Formula  Theory  Remark  Result
CH2CNHCH on the (0001) surface of ruthenium  rev-vdW-DF2  this method missed its lab check  formation energy (against CH4(g), NH3(g) and H2(g)) 2.72 eV
AlCl2 on the (321) surface of molybdenum  rev-vdW-DF2  this method missed its lab check; some starts fell apart, so it may be short-lived  formation energy (against Al(s), HCl(g) and H2(g)) -4.82 eV